Simulation summary

formula	case	method	remark	result
Sn-doped InGaZnO₄ (R3m, 25% of In sites substituted, 3.1×10²¹ cm⁻³)	gallium and zinc occupying different crystal layers, neutral dopant superlattice, r2SCAN cell parameters of the undoped host, SOC excluded	TASK on r²SCAN geometries	the same calculation in HSE06 missed its lab check	optical effective mass along the c axis (undoped host, rigid bands, same electron concentration) 1.07 m₀; optical effective mass for E ⊥ c (pure host, rigid bands, equal electron count) 0.549 m₀
Si3Ge (P-4m2) with Sb on 12.5% of the Ge sites (1.5×10²¹ cm⁻³)	ordered alloy, periodic array of neutral dopants, at the undoped r2SCAN lattice, no spin-orbit coupling	DFT (r2SCAN)	the same calculation in HSE06 missed its lab check	optical effective mass along the c axis (undoped host, rigid bands, same electron concentration) 0.491 m₀; optical effective mass for E ⊥ c (pure host, rigid bands, equal electron count) 0.447 m₀
GaN (P63mc) with Be on 2.08% of the Ga sites (9.2×10²⁰ cm⁻³)	periodic array of neutral dopants, at the undoped r2SCAN lattice, no spin-orbit coupling	LAK on r²SCAN geometries	the same calculation in HSE06 missed its lab check	c-axis optical effective mass of the pure host with the Fermi level rigidly shifted to give the same hole density 1.50 m₀; conductivity effective mass perpendicular to c for the undoped host with rigid bands at the same hole concentration 1.46 m₀
2H-MoS2 (P63/mmc) with Ta on 12.5% of the Mo sites (2.3×10²¹ cm⁻³)	bulk layered crystal, periodic array of neutral dopants, at the undoped r2SCAN+rVV10 lattice, no spin-orbit coupling	r²SCAN on r²SCAN+rVV10 geometries	the same calculation in HSE06 missed its lab check	c-axis optical effective mass of the pure host with the Fermi level rigidly shifted to give the same hole density 1.17 m₀; conductivity effective mass perpendicular to c for the undoped host with rigid bands at the same hole concentration 0.885 m₀